Formula & Symmetry & Case & Theory & Remark & Substitutional energy [eV] \\
\hline
layered hexagonal aluminium nitride & - & substitutional O impurity at the N site, 1 in 24 & vdW-DF2 & doubtful: it includes the strain energy of another functional's geometry & 0.42 \\
Ag5O6I & R-3c & Cu substituting for Ag (9-fold site), 1 in 10 & PBE+D4 & doubtful: it includes the strain energy of another functional's geometry & 0.04 \\
spinel cadmium aluminum oxide & No. 227 & substitutional Ga impurity at the Cd site, 1 in 8 & DFT-PBEsol & doubtful: it includes the strain energy of another functional's geometry & -0.43 \\
Sc₆CdIn & No. 187 & substitutional Ta impurity at the Sc site (site 2 of 2), 1 in 18 & DFT (r2SCAN) & - & 0.95 \\
Ta2Si & Ibam & As substituting for Si, under -1% of biaxial strain in the (100) plane, 1 in 8 & DFT (r2SCAN) & - & 1.00 \\
GeSi₂C₂Sn & No. 156 & substitutional B impurity at the Ge site, 1 in 4 & WC & doubtful: it includes the strain energy of another functional's geometry & -1.15 \\
ZnIn₂S₄ (indium zinc sulfide) & No. 141 & substitutional Cu impurity at the Zn site, 1 in 4 & DFT-PBEsol & - & 1.52 \\
SiGe & R3m & Bi substituting for Ge (site 3 of 5), 1 in 20 & PET-MAD-S 1.6 (machine-learned potential) & - & 1.55 \\